Task: estimate the GFN1-xTB (tight binding) result for In8P7Sb (space group P-4m2, no. 115) (in the In8As7Sb lattice).
Answer: shear modulus (VRH average) 22.61 GPa, VRH Young's modulus 58.75 GPa, elastic tensor component C11 82.47 GPa, elastic tensor component C12 25.01 GPa, elastic tensor component C13 38.48 GPa and elastic tensor component C33 70.21 GPa

Task: estimate the PET-OMat-S (machine-learned potential) result for CdZr3C2 (space group P63/mmc, no. 194).
Answer: shear modulus (VRH average) 67.47 GPa, VRH Young's modulus 169.9 GPa, elastic tensor component C11 257.6 GPa, elastic tensor component C12 72.71 GPa, elastic tensor component C13 55.40 GPa and elastic tensor component C33 191.4 GPa

Task: estimate the DFT-PBEsol result for Ag2S3 (space group Fdd2).
Answer: shear modulus (VRH average) 7.71 GPa, VRH Young's modulus 20.97 GPa, VRH Poisson's ratio 0.360, v_L (polycrystal) 2.754 km/s and transverse wave speed c_T in a polycrystalline solid 1.288 km/s

Q: What does PET-OMat-S (machine-learned potential) give for Zn6S2SeTe3 (space group P3m1, no. 156)?
A: The shear modulus (VRH average) is 23.66 GPa, the VRH Young's modulus is 61.25 GPa, the elastic tensor component C11 is 85.98 GPa, the elastic tensor component C12 is 32.51 GPa, the elastic tensor component C13 is 28.19 GPa and the elastic tensor component C33 is 97.58 GPa.